Simulation summary

When NaLi₂BrI₂ (I4/mmm) (at p = 3 GPa) is calculated with AM05, the lowest zone-center optical phonon frequency (negative if imaginary) is 47.55 cm-1, the direction-averaged optical dielectric constant is 3.953, the n_avg (long-wavelength limit, mean over directions) is 1.988 and the linear birefringence (e-ray index minus o-ray index) is -0.029.
We ran PET-OMAD-S (machine-learned potential) on PdSi (P4/nmm) and found that its lowest zone-center optical phonon frequency (negative if imaginary) is 120.4 cm-1.